Simulation summary

Q: What does DFT-r2SCAN give for a Sb atom occupying a Si lattice site (Sb_Si) in zinc-blende GeSi [F-43m] (ordered approximant, net defect charge +1 e)?
A: The distance from Sb to Ge (the 4 nearest Ge) is 2.62 Å and the stretching force constant between Sb and Ge (the 4 nearest Ge) is 6.6 eV/Å².